r2SCAN predicts that Cr4MoSc [No. 216] has a reflectance at 450 nm of 64 %, a reflectance at 550 nm of 67 %, a reflectance at 633 nm of 68 % and a reflectance at 650 nm of 68 %. r2SCAN gives ZnPdNiSr [No. 160] a reflectance at 450 nm of 52 %, a reflectance at 550 nm of 52 %, a reflectance at 633 nm of 53 % and a reflectance at 650 nm of 52 %.